## V6SeS11 (Pmn21)
r2SCAN+rVV10 results
largest atomic moment: 0.93 μB
magnetisation: 0.00 T
lead of parallel spins over the best other order: -2 meV per magnetic atom

## In₂Mn₂O₇ (#227)
r2SCAN results
largest atomic moment: 2.55 μB
magnetisation: 0.61 T

## Cr₂Na₂O₆Si (#8)
PBE results
largest atomic moment: 2.27 μB
magnetisation: 0.00 T
lead of parallel spins over the best other order: -139 meV per magnetic atom

## BaF₆MnV (#146)
PBE results
largest atomic moment: 4.11 μB
magnetisation: 0.16 T
lead of parallel spins over the best other order: -36 meV per magnetic atom

## Cl₄CoFe (#74)
r2SCAN+rVV10 results
remark: the magnetic order is undecided
largest atomic moment: 3.58 μB
magnetisation: 0.66 T

## ordered Mg₀.₅Cd₀.₅VO₃ (#11)
r2SCAN results
largest atomic moment: 0.71 μB
magnetisation: 0.19 T
lead of parallel spins over the best other order: 1 meV per magnetic atom

## InMnNi₆ (#187)
r2SCAN results
largest atomic moment: 3.74 μB
magnetisation: 0.83 T
size of the spin polarisation at Fermi level: 50 %
lead of parallel spins over the best other order: 28 meV per magnetic atom

## Ba6GeN3 (P63/m)
r2SCAN results
largest atomic moment: 0.53 μB
magnetisation: 0.00 T
size of the spin polarisation at Fermi level: 0.0 %
lead of parallel spins over the best other order: -1.1 meV per magnetic atom